DFT results

DFT-LDA predicts that In2GaAlAs2N2 (space group Pm, No. 6) has a calculated band gap of 0.00 eV. DFT (PBEsol) predicts that Zr2TiN3 (space group P-3m1, No. 164) has an average DOS within approximately ±0.4 eV of the Fermi level of 0.345 states/eV per atom. BLYP gives FePtNi2 (space group Imma, No. 74) an average DOS within approximately ±0.2 eV of the Fermi level of 0.813 states/eV per atom, a spin polarization P close to the Fermi level of -61.53 % and a largest local spin magnetic moment μ_spin of 2.982 μ_B. r2SCAN meta-GGA gives scheelite-type CaWO4 a bulk elastic modulus of 85 GPa. In the lab, CaWO4 (I41/a) shows a bulk modulus of 77.28 GPa (tetragonal, 295 K, adiabatic, Hill average of single-crystal elastic constants). DFT-LDA gives the (010) facet of orthorhombic PtSi (7.2 Å film) an average DOS within approximately ±0.2 eV of the Fermi level of 0.376 states/eV per atom. r2SCAN meta-GGA gives Hf6C5 (space group C2/m, No. 12) an average DOS within approximately ±0.4 eV of the Fermi level of 0.207 states/eV per atom. revPBE gives VTaC2 (space group P-6, No. 174) an average DOS within approximately ±0.4 eV of the Fermi level of 0.565 states/eV per atom. MACE-MPA-0 (machine-learned potential) predicts that YPtZn (space group I4mm, No. 107) has a ΔHf of -0.79 eV atom⁻¹.